| formula | system | functional | remark | mean tilt of the tails from the surface normal [degrees] |
|---|---|---|---|---|
| pristine Pt(111) | ordered monolayer of the thiol C7H8S (R-SH → RS* + ½ H2, R = benzyl), areal density 5 nm⁻², 2-molecule supercell | rev-vdW-DF2 | this kind of calculation missed its lab check; such tilts were far too large | 12.5 |
| bare Ru(0001) | ordered monolayer of the sulfonic acid C6H6O3S (R-SO3H → RSO3* + ½ H2, R = phenyl), 4.54 molecules per nm², 2 per cell | rev-vdW-DF2 | this kind of calculation missed its lab check; such tilts were far too large | 2 |
| clean (110) facet of RuO2 | ordered monolayer of the alcohol C4H10O (R-OH → RO* + H*, R = butyl, H* on a surface anion), areal density 5.1 nm⁻², 2-molecule supercell | rev-vdW-DF2 | this kind of calculation missed its lab check; r2SCAN+rVV10's magnetism here may be an artefact; such tilts were far too large; protons moved, so the layer isn't quite the equation's product; without spin, though the layer may be magnetic | 23 |
| pristine Cu(100) | ordered monolayer of the phosphonic acid C11H23O3P (R-PO(OH)2 → RPO3H* + ½ H2, R = undec-10-enyl), areal density 4.51 nm⁻², 2-molecule supercell | rev-vdW-DF2 | this kind of calculation missed its lab check; such tilts were far too large | 37.5 |
| bare WC(0001), ending in W | ordered monolayer of the thiol C8H18S (R-SH → RS* + ½ H2, R = octyl), areal density 5.47 nm⁻², 2-molecule supercell | rev-vdW-DF2 | this kind of calculation missed its lab check; such tilts were far too large | 30 |
| pristine Ta(110) | ordered monolayer of the carboxylic acid C13H10O2 (R-COOH → RCOO* + ½ H2, R = biphenyl-4-yl), areal density 5.21 nm⁻², 2-molecule supercell | rev-vdW-DF2 | this kind of calculation missed its lab check; such tilts were far too large; a carboxylate has bent over, and binds through its carbon too | 8 |
| bare (1-102)-oriented α-Al2O3 substrate | ordered monolayer of the sulfonic acid C6H6O3S (R-SO3H → RSO3* + H*, R = phenyl, H* on a surface anion), areal density 4.11 nm⁻², 2-molecule supercell | rev-vdW-DF2 | this kind of calculation missed its lab check; such tilts were far too large | 38 |
| bare hex-La2O3(0001) | ordered monolayer of the carboxylic acid C9H18O2 (R-COOH → RCOO* + H*, R = octyl, H* on a surface anion), areal density 4.99 nm⁻², 2-molecule supercell | rev-vdW-DF2 | this kind of calculation missed its lab check; such tilts were far too large; includes a rearrangement of the surface | 2 |
| bare rutile SnO2(110) | ordered monolayer of the amine C10H6F17N (R-NH2 → RNH2*, R = 1H,1H,2H,2H-perfluorodecyl), areal density 1.86 nm⁻², 2-molecule supercell | rev-vdW-DF2 | this kind of calculation missed its lab check; sensitive to the slab's thickness; such tilts were far too large | 62 |